Computed values

- ordered Hf0.5Zr0.5O2 (Cmmm, No. 65), P at the O position, Wyckoff 4g, CN = 1 (Hf) + 2 (Zr), ⟨d⟩ = 2.10 Å: r²SCAN with HSE06 band edges (remark: a further charge may be stable; this method missed its lab check) most positive stable charge 5 e, lowest value of q among the stable charge states -1 e
- zinc-blende Ge0.5Si0.5, Zn at the Si position: r²SCAN with HSE06 band edges (remark: a further charge may be stable) most positive stable charge 0.00 e, lowest value of q among the stable charge states -2 e
- zinc-blende boron nitride, O at the N position: HSE06 (remark: a lower state may be missing; a further charge may be stable; this method missed its lab check) most positive stable charge 1 e, lowest value of q among the stable charge states -1 e
- 3C-SiC (F-43m), Ti on C's site: r²SCAN with HSE06 band edges (remark: a charge may not be stable; this method missed its lab check) most positive stable charge 3 e
- cubic Sc2O3 (Ia-3), interstitial H: HSE06 (remark: a lower state may be missing) most positive stable charge 1 e, lowest value of q among the stable charge states -1 e
- molybdenite (molybdenum(IV) sulfide) (P63/mmc, No. 194), Ta interstitial: r²SCAN+rVV10 with HSE06 band edges (remark: a lower state may be missing; a charge may not be stable; a further charge may be stable) most positive stable charge 3 e
- Dy2O3 (dysprosium(III) oxide) (Ia-3, No. 206), Ca at the Dy position, substitutional site 8a, coordination number 6 with O ligands, mean bond length at the site 2.28 Å: DD-RSH-CAM (remark: a lower state may be missing; a further charge may be stable; this method missed its lab check) most positive stable charge 2 e, lowest value of q among the stable charge states -1 e
- ferroelectric LiNbO3 (R3c), Cr on Nb's site: HSE06 (remark: a further charge may be stable; this method missed its lab check) most positive stable charge 1 e, lowest value of q among the stable charge states -2 e
- In3AlAs4 (P-43m), Co on Al's site, an ordered alloy: DD-RSH-CAM (remark: a further charge may be stable; this method missed its lab check) most positive stable charge 0.00 e, lowest value of q among the stable charge states -1 e
- 2H-tungsten disulphide, Ir at the W position: HSE06 most positive stable charge 1 e, lowest value of q among the stable charge states -1 e
- HfO2 (Pca21), P on Hf's site: r²SCAN with HSE06 band edges (remark: this method missed its lab check) most positive stable charge 1 e, lowest value of q among the stable charge states -1 e
- α-Ga2O3 (R-3c), C on O's site: r²SCAN with HSE06 band edges (remark: a further charge may be stable) most positive stable charge 4 e, lowest value of q among the stable charge states -2 e
- diamond cubic silicon (Fd-3m, No. 227), In on a lattice site: DD-RSH-CAM (remark: a further charge may be stable; this method missed its lab check) most positive stable charge 0.00 e, lowest value of q among the stable charge states -1 e
- trigonal yttrium oxyfluoride, B interstitial: HSE06 (remark: a lower state may be missing; this method missed its lab check) most positive stable charge 3 e, lowest value of q among the stable charge states -3 e
- rutile SnO2 (P42/mnm), Ba on Sn's site: DD-RSH-CAM most positive stable charge 2 e, lowest value of q among the stable charge states -2 e
- ZrSiO4 (I41/amd), As on Zr's site: r²SCAN with HSE06 band edges (remark: this method missed its lab check) most positive stable charge 1 e, lowest value of q among the stable charge states -1 e
- ZrO2 (zirconium oxide) (P42/nmc, No. 137), Ni at the Zr position: HSE06 (remark: a further charge may be stable; this method missed its lab check) most positive stable charge 6 e, lowest value of q among the stable charge states -4 e
- GeSi3 (P-4m2), Zn on Ge's site, an ordered alloy: r²SCAN with HSE06 band edges (remark: a further charge may be stable; this method missed its lab check) most positive stable charge 0.00 e, lowest value of q among the stable charge states -2 e
- tetragonal stannous oxide, La at the Sn position: DD-RSH-CAM (remark: a further charge may be stable; this method missed its lab check) most positive stable charge 1 e, lowest value of q among the stable charge states 0.00 e
- ordered Sc0.125Al0.875N (Cm, No. 8), Zr at the Sc position, alloy with an ordered atomic arrangement: r²SCAN with HSE06 band edges (remark: a further charge may be stable; this method missed its lab check) most positive stable charge 1 e, lowest value of q among the stable charge states 0.00 e
- alpha-quartz SiO2 (P3221), interstitial Na: DD-RSH-CAM (remark: a lower state may be missing; a further charge may be stable; this method missed its lab check) most positive stable charge 1 e, lowest value of q among the stable charge states 0.00 e
- ZnInGaO4 (R3m), Cr on Zn's site: HSE06 (remark: a charge may not be stable; a further charge may be stable; this method missed its lab check) most positive stable charge 3 e
- anatase TiO2 (I41/amd), Sr on Ti's site: r²SCAN with HSE06 band edges (remark: a further charge may be stable) most positive stable charge 0.00 e, lowest value of q among the stable charge states -2 e
- Si2ON2 (Cmc21), Gd on Si's site: DD-RSH-CAM (remark: this method missed its lab check) most positive stable charge 3 e, lowest value of q among the stable charge states -1 e